Calculated properties

Compound & Symmetry & System & observed & Theory & Remark & Result \\
\hline
HfTa4As5 & I4_1md & - & - & r2SCAN+rVV10 & - & theoretical density 12.03 g/cm3; signed distance to the hull of all other phases (positive above) 38 meV/atom; cohesive energy (E_coh) 6.24 eV per atom; total DOS at the Fermi energy 0.38 per eV per atom \\
MoTc4Si3 & I4/mcm & - & - & DFT (PBEsol) & - & logarithmic average phonon frequency ω_log 14.9 meV; London penetration depth λ_L in the clean limit 95 nm; clean-limit coherence length 11 nm; superconducting gap variation over the Fermi surface 30 %; λ⟨ω²⟩ 409 meV² \\
Fe3Rh & I4/mmm & - & Fe0.75Rh0.25 (alloy): saturation moment per atom 2.39 μB (0 K) & revTPSS & the magnetic order is undecided & largest atom-resolved magnetic moment 2.46 μB; magnetization 0.70 T; Fermi-level spin polarization magnitude 1 % \\
LiCr(SeO3)2 & P3 & (01-11) surface & - & r2SCAN+U & may be polar & surface energy per unit area 0.70 J m-2 \\
SrSm2Se4 & I-42d & (321) surface & - & r2SCAN meta-GGA & - & surface energy per unit area 0.62 J m-2 \\
ordered Ge0.75Si0.25 & P-4m2 & temperature: 300 & - & Boltzmann equation in r2SCAN & - & avg. lattice thermal conductivity (LTC) at room temperature with the r2SCAN meta-GGA 54.8 W/m-K; 300 K lattice thermal conductivity (LTC) in the lowest-κ direction from r2SCAN Boltzmann transport calculations 48.98 W/m-K; κ_L anisotropy (max/min) at room temperature from the r²SCAN phonon BTE 1.18; average phonon broadening relative to mode frequency at room temperature from the BTE with the r2SCAN functional 0.33 %; ratio of coherence conductivity κ_c to total lattice thermal conductivity κ_L at room temperature (BTE with the r2SCAN functional) 0.07 % \\
Mg4Si6O6N6Te & P-43m & - & - & r2SCAN meta-GGA & - & mean atomic volume 13.7 Å³ per atom \\
K2LiCoH6 & R-3m & - & - & r2SCAN+rVV10 & - & modulus of elasticity in shear 23 GPa; Young's modulus 54 GPa \\
Ag4NiCo2MnO8 & P2/m & - & - & r2SCAN+U & - & modulus of elasticity in shear 51 GPa; Young's modulus 138 GPa \\
YMg5Al9C10 & P1 & - & - & r2SCANh, of the electrons alone, at long wavelengths & - & n 2.762; optical birefringence 0.234 \\
RbAgCdTe2 & Pnma & temperature: 300 & - & Boltzmann equation in the hybrid HSE06+D3 & - & orientationally averaged κ_ph at room temperature from the BTE with HSE06 force constants 0.67 W/m-K; lattice thermal conductivity along the least conductive direction at room temperature (BTE, HSE06) 0.58 W/m-K; lattice thermal conductivity anisotropy ratio κ_max/κ_min at room temperature (BTE, HSE06) 1.31; average phonon linewidth as a percentage of frequency at room temperature from a BTE calculation at the HSE06 level 4.91 %; ratio of coherences' conductivity κ_C to total lattice thermal conductivity at room temperature (Boltzmann equation, HSE06) 18.92 % \\
MnGa2SnN4 & I-42m & (102) surface & - & r2SCAN meta-GGA & - & surface energy per unit area 1.56 J m-2 \\
LiNiAsO4 & P2/c & - & - & r2SCAN+U & - & bulk modulus K 132 GPa \\
MgScS2 & R-3m & - & - & r2SCAN meta-GGA & - & E_f -1.81 eV per atom \\
K2NpO4 & I4/mmm & - & - & r2SCAN+U & - & largest atom-resolved magnetic moment 0.95 μB; magnetization 0.00 T; magnetic energy difference ΔE = E_other − E_FM (lowest-energy other order) -15 meV per magnetic atom \\
LiWSbO6 & Pbcn & - & - & HSE06 hybrid DFT & - & calculated min. direct gap 3.27 eV \\